First-principles data

[TASK] chromium selenide bromide [Pmmn]: net magnetization = 1.0 μ_B/atom
[HSE06 hybrid DFT] EuCd2Sb2 [P-3m1], (10-11) face, 10.7 Å thin film: net magnetization = 1.4 μ_B/atom
[HSE12s] Fe5Pt2PdNi2 [Pmmm], (110) face, 8.5 Å thin film (remark: doubtful: the cells may be in different spin or electronic states, so their differences needn't come from the stated change): net magnetization = 1.9 μ_B/atom
[r2SCAN meta-GGA] Mn4FeAl5 [P4/mmm], (101) face, 11.0 Å thin film: net magnetization = 1.3 μ_B/atom
[DFT (PBEsol)] Ba3FeRuZnO9 [P3m1] (remark: not the ground state): net magnetization = 0.4 μ_B/atom
[r2SCAN meta-GGA] Co2Cu5Al [Pmm2]: net magnetization = 0.4 μ_B/atom
[DFT (PBEsol)] Sr3PdSn3Bi2, (10-10) slab, thickness ≈ 14 Å, indices referred to the ordered cell, Eu substituted for the outermost Sr: net magnetization = 0.8 μ_B/atom
[DFT-LDA] ScCrAs2 [R-3m], (11-20) surface, 3.8 Å film: net magnetization = 0.7 μ_B/atom
[r2SCAN meta-GGA] MnPtGe [P-6m2], (11-20) face, 8.5 Å thin film: net magnetization = 1.4 μ_B/atom
[HSE06 hybrid DFT] Rb2ReCl6 [Fm-3m], (111) surface, 5.7 Å film (remark: not the ground state): net magnetization = 0.3 μ_B/atom
[DFT (PBEsol)] Co3Pd2Ni3 [R3m], (11-20) face, 5.1 Å thin film: net magnetization = 1.0 μ_B/atom
[HISS] ZrVSe4 [P2/m], 2D slab, 2 ML: net magnetization = 0.2 μ_B/atom